Simulation summary

compound  case  method  remark  result
diffusion of the pair of substitutional As and a vacancy on Si sites along the (113) twin boundary in C54 TiSi2  axis convention a < b < c (shortest to longest)  RPBE  not checked against measurements  segregation energy from the same defect in bulk TiSi2 (negative if bound) -1.70 eV
Re6 on S-deficient monolayer MoS2 (freestanding, one S vacancy per 16 top S sites)  lowest-energy isomer identified, without surface reaction  HSE06+D3(BJ)//r2SCAN+rVV10  the same calculation in r2SCAN+rVV10 missed its lab check; each separated part has a vacancy of its own  binding energy per atom against isolated adatoms (positive if bound) 0.00 eV
cyclo[CH2CH2CH2CH2CHCH]* on Al/Ru-terminated RuAl(110)  -  r2SCAN+rVV10//rev-vdW-DF2  the same calculation in rev-vdW-DF2 missed its lab check; the slab's lower magnetic state isn't used  adsorption energy (negative if bound) -1.41 eV; formation energy (against CH4(g) and H2(g)) 4.50 eV
the first intermediate in the aqueous cleavage of the Ga-O bond of Ga(OH)2(H2O)-OGa(OH)2(H2O) (a cluster model of Ga2O3) by two HF  3 further explicit waters, etchant at 1 mol/L, its parts already together, a path on which the metal first binds the new group; at this point: with the bond whole and a new group other than water on the metal  ωB97M-V/SMD//B3LYP-D4  -  Ga-O Wiberg bond order (bond to the leaving group) 0.45
fluorinated monoclinic HfO2(-111), with 18.3 F per nm²  ligand transfer F* + SiH4 → H* + SiH3F, which hands H to a top Hf atom (originally bonded to 5 F and 3 O), 1.31 nm² cell  RPBE//r2SCAN+rVV10  r2SCAN+rVV10 missed its lab check on barriers; the starting site has a lower form; the surface is metastable, as it has a lower form  activation barrier (from the adsorbed state) 1.11 eV; transition-state energy (relative to the separated reactants) 1.46 eV; reverse barrier (from the adsorbed products) 0.04 eV
reaction CH3CH2OH* → CH2CH2OH* + H* on Mo(110) with 1.1 toluene per nm² preadsorbed  simulation cell of 1.75 nm² in the surface plane  RPBE//rev-vdW-DF2  any barrier to entering the layer is left out  energy of the transition state relative to the gas-phase reactant 0.90 eV
beta-Si3N4  (Mg_Si–Ti_Si) defect complex, N↑ − N↓ equivalent to 0 μB at q = 0 and 1 μB at q = -1, higher-lying local minimum at q = -1  r2SCAN  the spin is unsure; one vibration describes it poorly; from an extrapolated curve; such values missed their lab check  Huang Rhys factor (charge 0, from the geometry of charge -1) 54
amorphous In-Zn oxide (In:Zn = 5:1)  O atom (bonded to 3 In at 2.05 to 2.21 Å), defect-free, quenched sample 7  r2SCAN  such values missed their lab check; a learned potential made the glass  quadrupole coupling C_Q of ¹⁷O 3.31 MHz; field-gradient asymmetry η 0.69
gaseous SI2  name: sulfur diiodide  binary-encounter-Bethe (BEB) theory on G0W0 levels//ωB97X-D3(BJ)  this method missed its lab check  peak total electron-impact ionization cross section 15.0 Å²
aqueous cleavage of the Si-Ge bond of Si(OH)-Ge at a corner of a ten-atom cage cut from silicon and capped with H, as on a (111) face, with Si elsewhere (a cluster model of SiGe) by HF  3 additional explicit H₂O, etchant at 1 mol L⁻¹, associative reaction path  B3LYP-D4/C-PCM  this method missed its lab check; rough, as its top isn't a saddle; ωB97M-V's barriers for Ge and SiGe are far above those from measured etch rates  Gibbs energy rise at 25 °C (between the two points that set ωB97M-V's barrier) 79.2 kJ/mol
amorphous In-Ga-Zn oxide (In:Ga:Zn = 4:2:3)  O atom (bonded to 3 In and 1 Zn; 3.40 Å from the defect) at an O vacancy holding one H (charge -1; as H on metal; the missing O was bonded to 2 In and 1 Ga; nearest metals In at 1.8 Å, In at 1.8 Å, Ga at 2.1 Å, In at 3.1 Å and Ga at 3.2 Å)  HSE06 on r2SCAN geometries  such values missed their lab check; a learned potential made the glass; it may ionize in a larger cell; metals trap two of the electrons, and in HSE06 such forms are almost never as stable as charge +1  quadrupole coupling C_Q of ¹⁷O 2.83 MHz
antipolar orthorhombic Pbca Hf0.5Zr0.5O2 with an uncompensated oxygen-vacancy concentration of 1.56% of O sites  on a (111) polar-phase template at +2% epitaxial strain, in its own energetically favored orientation, one Hf16Zr16O63 quasirandom configuration  HSE06 on r2SCAN+rVV10 geometries  not checked against measurements  highest filled level relative to the polar Pca21 film's (aligned at the anions) 0.00 eV; lowest empty level relative to the polar Pca21 film's (aligned at the anions) -0.01 eV
amorphous 2:1:3 indium-gallium-zinc oxide  O atom (bonded to 4 In at 2.14 to 2.48 Å), defect-free, melt-quenched sample 5  HSE06 on r2SCAN geometries  such values missed their lab check; a learned potential made the glass  quadrupole coupling C_Q of ¹⁷O -3.66 MHz
C on Si's site near the interface of nitrided SiO2 on the polar faces of 4H-SiC  1.1 Å into the 4H-SiC from interface 2, the C face, (000-1), of 4H-SiC against nitrided SiO2, at a site bonded to 2 C + 2 N  r2SCAN  one site in one model; includes a wider rearrangement of the stack; its rebonding leaves an atom further out short of a bond; the same calculation in HSE06 missed its lab check  transition level above valence band of 4H-SiC (+1/0) 0.73 eV
5-cation-layer CeO2(111) slab (fluorite, Fm-3m) in vacuum  HF uptake: 3 per 51 Å² per face  one-shot HSE06 on r2SCAN+rVV10 orbitals and geometries  not checked against measurements  surface energy (mean of both faces, relative to the crystal and free HF at 0 K) -0.33 J/m²; energy relative to the bulk cubic (fluorite, Fm-3m) phase and free HF at 0 K -103.9 meV per cation; energy change from the bare film (per HF taken up, negative if favorable) -1.198 eV
(010)-oriented β-Ga2O3 with a hydroxylated surface (terminal OH: 5.8 × 10¹⁴ cm⁻², bridging OH: 5.8 × 10¹⁴ cm⁻²)  W atom (in F5W; bonded to 5 F, and to O of the surface) of the adsorbed product of the step O-H* + WF6 → O-WF5* + HF, surface coverage 0.73 nm⁻²  r2SCAN ΔSCF on r2SCAN+rVV10 geometries  not checked against measurements; the product may have lower forms; less sure, as electrons probably drifted into a level that the hole pulls down; less sure for a transition metal in a compound  core-level W 4f7/2 binding-energy shift (relative to W bonded to 6 F in gaseous WF6) -3.43 eV; final-state (screening) part of the W 4f7/2 shift (relative to W bonded to 6 F in gaseous WF6) -1.77 eV